First-principles data

According to PET-OMat-S (machine-learned potential), AlMgPtRu (F-43m) has a heat of formation of -0.7 eV atom⁻¹.